Calculated properties

## monoclinic AlS2Se2V (Pm, no. 6), freestanding sheet, 2L
PBE+D3(BJ) results
remark: doubtful
D(E) averaged from about 0.2 eV below to about 0.2 eV above EF: 0.384 states/eV per atom
spin polarization P close to the Fermi level: 41.77 %